r²SCAN predicts that C substituting for N in LiH2N (C2) (1 in 8) has a net magnetic moment of the simulation cell (spin only) of 1 Bohr magnetons and a maximum spin magnetic moment on a single atom of 0.417 Bohr magnetons.
revPBE gives the (001) surface of rock-salt LaAs (Fm-3m) (6.1 Å film) (remark: doubtful) a DOS within ~0.2 eV of EF of 0.051 states/eV per atom.
RPBE gives a slab model of the (100) surface of GePt2Si (film thickness ca. 8 Å, Miller indices {110} in the underlying tetragonal lattice, Ta substitution at the outermost Ge positions) an E_vac − EF of 4.47 eV.
GGA-PBE predicts that cubic CoFe4MnO8 (#216) (remark: doubtful) has a DOS within ~0.4 eV of EF of 0.725 states/eV per atom, a spin polarization near the Fermi level of -84.28 % and an alloy formation enthalpy from the Fd-3m parent compounds CoFe2O4 and MnFe2O4 of -28.84 meV atom⁻¹.
DFT-LDA predicts that a neutral carbon vacancy defect (next to 2 Hf and 4 Zr) in orthorhombic C2HfZr (#59) (32 atoms per supercell) has a mean outward displacement of first-shell atoms from the defect site of 0.073 Å and a largest displacement magnitude among host-lattice atoms of 0.078 Å.
As measured, LaC2 (I4/mmm) has a formation enthalpy of -17 kcal/mol (298 K). PET-MAD-S 1.6 (machine-learned potential) gives tetragonal lanthanum dicarbide (#139) an E_f of -0.39 eV per atom.
r²SCAN predicts that TaNbO5 (P1) has a calculated largest Eg near the Fermi energy of 3.144 eV and a calculated energy separation between the highest filled and lowest empty states of 3.144 eV.
GGA-PBE predicts that hexagonal close-packed zinc (10-10) (9.2 Å thick film) has a DOS within ~0.4 eV of EF of 0.275 states/eV per atom.